{"compound": "yttrium aluminum silicide YAlSi", "space_group": "P63/mmc, hexagonal", "method": "DFT (r2SCAN)", "net spin moment [μB per atom]": 0.00}
{"compound": "C15 MgZn2", "method": "DFT (r2SCAN)", "net spin moment [μB per atom]": 0.00}